First-principles data

1. PdPtAgAu (space group R3m): r2SCAN Im ε_inter at ħω = 3 eV 9.0, Im ε_inter at ħω = 5 eV 4.7